First-principles data

crystal, space group, theory, result
Cs3RbH4, Pm-3m, PET-OMAD-S (machine-learned potential), V/N 29 A^3/atom
Nb2RuC, P63/mmc, PBEsol, crystallographic density D_x 9.164 g/cm³; mean nearest-neighbor separation 2.310 Å; a 3.045 Å; c 13.49 Å; average Nb-site bond length (3 nearest neighbors) 2.164 Å